## cyclo[C(C)CCCHCHCH](ads) → CCCHCHCHCC(ads) on Ru(10-15)
optB88-vdW//rev-vdW-DF2 results
remark: not checked against measurements
energy change of the surface reaction, each species adsorbed on its own: -0.01 eV